LDA run on RuCoNiAl₃ (P4mm, No. 99), biaxial ε_∥ = +2%, (001) plane finished: density of states within about 0.2 eV of the Fermi energy = 0.414 states/eV per atom, E_strained − E_unstrained = 10.28 meV atom⁻¹, mean biaxial stress (tension positive) = 6.814 GPa
HSE06 run on La2CuSi3 (P-6m2) finished: density of states within about 0.2 eV of the Fermi energy = 0.374 states/eV per atom
r2SCAN-L run on SrZn₃Ga (I4mm, No. 107) finished: density of states within about 0.2 eV of the Fermi energy = 0.433 states/eV per atom
HSE12 run on TaNi3 (Pm-3m) finished: density of states within about 0.2 eV of the Fermi energy = 1.367 states/eV per atom, average electron speed at the Fermi level = 2.073 10⁵ m/s
r2SCAN run on HfTaIr₄Zn₂ (P4/mmm, No. 123) finished: density of states within about 0.2 eV of the Fermi energy = 0.252 states/eV per atom
vdW-DF-cx run on AgCu (Pm3̄m, No. 221) finished: density of states within about 0.2 eV of the Fermi energy = 0.304 states/eV per atom
AM05 run on NiCo2SiGe (P-6m2) finished: density of states within about 0.2 eV of the Fermi energy = 0.898 states/eV per atom
r2SCAN run on MnPt₅ (Cmmm, No. 65), biaxial ε_∥ = +1%, (010) plane finished: density of states within about 0.2 eV of the Fermi energy = 0.798 states/eV per atom, near-E_F spin polarization = 20.71 %, highest spin magnetic moment among all atomic sites = 4.173 Bohr magnetons, E_strained − E_unstrained = 2.729 meV atom⁻¹, mean biaxial stress (tension positive) = 2.736 GPa